At the r2SCAN-D4//ωB97X-D3(BJ) level, the OH⁺ + V(OH) + 2e⁻ fragmentation channel of gas-phase V(OH)2 under electron impact (remark: not checked against measurements) shows a minimum energy thermochemically required for the reaction at 0 K of 18.05 eV. According to scalar-relativistic LDA, a pair of neutral O and Hf atoms in vacuum (lowest potential curve found, separated-atom asymptote set to zero) (remark: not checked against measurements; lacks spin-orbit coupling, which matters here) has an interaction potential at an internuclear distance of 1.4 Å of -5.990 eV and an interaction potential at an internuclear distance of 1.5 Å of -8.714 eV.